Simulation summary

Si3Ge2Sn in Cm, Bi substituting for Sn (next to 4 Ge), 1 in 6; PBEsol; computed energy separation between the highest filled and lowest empty states 0.000 eV
rhombohedral Cd$_{7}$S$_{2}$Te$_{5}$ in R3m, #160; AM05; computed energy separation between the highest filled and lowest empty states 0.170 eV
rhombohedral In$_{7}$P$_{6}$As in R3m, #160, Pb at the In position (Pb$_{In}$) (site 2 of 7), site fraction 1/21; HSE06; computed energy separation between the highest filled and lowest empty states 0.000 eV
tetragonal Ga$_{3}$Fe in P4$_{2}$/mnm, #136, Hf at the Ga position (Hf$_{Ga}$) (2-fold site), site fraction 1/24; PBEsol (remark: doubtful: the moment doesn't fit the electron count, so bands are partly filled on this k-mesh); computed energy separation between the highest filled and lowest empty states 0.000 eV
Ge4SSeTe2 in R3m, neutral Se vacancy, 32-atom cell; MS1; computed energy separation between the highest filled and lowest empty states 0.000 eV
monoclinic TiHf$_{3}$O$_{8}$ in Pm, #6, P at the O position (P$_{O}$) (site 4 of 8), site fraction 1/32; GW (G₀W₀@r²SCAN); computed energy separation between the highest filled and lowest empty states 1.295 eV
Sc3ZnN in Imma; r²SCAN; computed energy separation between the highest filled and lowest empty states 0.000 eV
triclinic V$_{2}$Gd$_{2}$O$_{7}$ in P-1, #2, neutral vanadium monovacancy (v$_{V}$) (4-fold site), 44 atoms per supercell; HSE06 (remark: not the ground state); computed energy separation between the highest filled and lowest empty states 2.109 eV; total magnetic moment per cell 59 μ_B; largest single-site spin moment (m$_{max}$) 6.926 μ_B
AuSiAs in P1, neutral Si vacancy, 36-atom cell; BLYP; computed energy separation between the highest filled and lowest empty states 0.000 eV
trigonal Sn$_{2}$As$_{2}$Se$_{5}$ in P-3m1, #164, S at the Se position (S$_{Se}$) (next to 3 As), site fraction 1/20; HISS; computed energy separation between the highest filled and lowest empty states 0.431 eV
triclinic In$_{6}$NP$_{2}$As$_{3}$ in P1, #1, Se at the As position (Se$_{As}$) (site 1 of 3), site fraction 1/12; HSE06; computed energy separation between the highest filled and lowest empty states 0.000 eV
rhombohedral HgCd$_{7}$S$_{7}$Se in R3m, #160, neutral S self-interstitial (S$_{i}$), 48 atoms per supercell; vdW-DF3-opt1; computed energy separation between the highest filled and lowest empty states 0.131 eV
rhombohedral PbBaF$_{6}$ in R-3m, #166; PBEsol+D3; computed energy separation between the highest filled and lowest empty states 3.109 eV
trigonal Ga$_{2}$BP$_{3}$ in P3m1, #156, neutral Ga monovacancy (V$_{Ga}$) (site 4 of 4), 48 atoms per supercell; DD-r²SCANH (remark: doubtful: the moment doesn't fit the electron count, so bands are partly filled on this k-mesh); computed energy separation between the highest filled and lowest empty states 0.000 eV; total magnetic moment per cell 1.999 μ_B; largest single-site spin moment (m$_{max}$) 0.367 μ_B
double perovskite InOsCa$_{2}$O$_{6}$, neutral Ca monovacancy (V$_{Ca}$), 40 atoms per supercell; CAM-B3LYP (remark: not the ground state); computed energy separation between the highest filled and lowest empty states 3.224 eV; total magnetic moment per cell 10 μ_B; largest single-site spin moment (m$_{max}$) 1.661 μ_B
Sn2Ge2STe3 in Pm, neutral Sn vacancy (2-fold site), 32-atom cell; r²SCAN+rVV10; computed energy separation between the highest filled and lowest empty states 0.000 eV
CaCuPtO4 in Imma, Sb substituting for Cu, 1 in 4; r²SCAN (remark: doubtful: the moment doesn't fit the electron count, so bands are partly filled on this k-mesh); computed energy separation between the highest filled and lowest empty states 0.000 eV
monoclinic Ga$_{7}$As$_{3}$Sb$_{4}$ in Cm, #8, neutral As monovacancy (V$_{As}$) (site 2 of 3), 42 atoms per supercell; LDA; computed energy separation between the highest filled and lowest empty states 0.000 eV
monoclinic Ga$_{4}$In$_{3}$P$_{5}$As$_{2}$ in Cm, #8, neutral P antisite on the In site (P$_{In}$) (site 3 of 3), 42 atoms per supercell; PBEsol (remark: doubtful: it relaxed to a cell whose proportions differ from the given one's by over 8%); computed energy separation between the highest filled and lowest empty states 0.000 eV
trigonal Al$_{2}$Ga$_{2}$P$_{3}$Sb in P3m1, #156, Ge at the Al position (Ge$_{Al}$) (next to 3 P and 1 Sb), x_Ge = 25%; PBE0; computed energy separation between the highest filled and lowest empty states 0.000 eV
Ge7Si7C2 in P1, N substituting for C (next to 4 Si), 1 in 4; BEEF-vdW; computed energy separation between the highest filled and lowest empty states 0.000 eV
monoclinic TlKTe$_{5}$ in Cm, #8, Ca at the K position (Ca$_{K}$), site fraction 1/4; HSE06; computed energy separation between the highest filled and lowest empty states 0.000 eV
ilmenite-type NbLiO$_{3}$ in R-3, #148, P at the O position (P$_{O}$), site fraction 1/24; PBEsol; computed energy separation between the highest filled and lowest empty states 0.623 eV
monoclinic Ge$_{7}$Si in P2$_{1}$/m, #11, As at the Si position (As$_{Si}$), site fraction 1/6; SOGGA; computed energy separation between the highest filled and lowest empty states 0.000 eV